First-principles data

Task: estimate the r2SCAN+rVV10 result for the reaction Al(CH3)3(g) → Al(CH3)2* + CH3* (dissociative adsorption; Al(CH3)2 goes to the P atom and CH3 to the Ga atom) at two bonded surface atoms (bare Ga and bare P) on clean GaP(110) slab (calculated in a cell of 1.25 square nanometers).
Answer: Al-P distance at the transition state (a bond that the reaction forms) 2.35 Å, C-Ga distance at the transition state (a bond that the reaction forms) 2.02 Å and Al-C distance at the transition state (a bond that the reaction breaks) 2.63 Å

Task: estimate the r2SCAN+rVV10 result for the reaction Al(CH3)3(g) → Al(CH3)2* + CH3* (dissociative adsorption; Al(CH3)2 goes to the P atom and CH3 to the In atom) at the two atoms of one dimer (bare In and bare P) on clean mixed-dimer InP(001)-(2×4) surface (cell cross-section 2.77 nm² parallel to the surface).
Answer: Al-P distance at the transition state (a bond that the reaction forms) 2.32 Å, C-In distance at the transition state (a bond that the reaction forms) 2.23 Å, Al-C distance at the transition state (a bond that the reaction breaks) 2.81 Å and lower bound on the transition state's imaginary frequency 30 cm-1